1. amorphous InGaZnO4 (a-InGaZnO4), O atom (bonded to 1 In and 3 Zn; 2.64 Å from the defect) at an O vacancy holding two H (charge +2; as one H on metal and a hydroxyl; the missing O was bonded to 2 Ga and 1 Zn; nearest metals Ga at 2.0 Å, Zn at 2.1 Å, Ga at 2.5 Å, Ga at 3.1 Å and In at 3.4 Å): r²SCAN (remark: not checked against measurements; a learned potential made the glass; without the cell's charged background, about 0.2 eV higher per unit of positive charge; with the core hole its sign may differ) initial-state oxygen 1s core-electron binding energy minus its mean value in the film without defects 0.42 eV, initial-state chemical shift of the O 1s XPS binding energy from the same atom's defect-free value 0.09 eV